Computed values

compound	symmetry	case	functional	calculated band gap [eV]
calcium cyanamide	#166	uniaxially strained by +1.2% along [11-20]	DFT-PBE	3.53
HfTi3Si4	Pmn21	-1.5% biaxial strain in the (001) plane, other dimensions held	PW91	0.00
SnGeSi2O8	#5	-3% (001) biaxial strain	HSE06@PBE	5.14
BaPCl	#9	-3% (001) biaxial strain	DFT-r2SCAN	0.97